Computed values

The (010) surface of In2AlP3 (Imm2) (18.2 Å film) was studied in RPBE (remark: doubtful: it includes the strain energy of another functional's geometry), where its surface energy σ equals 0.51 J/m^2.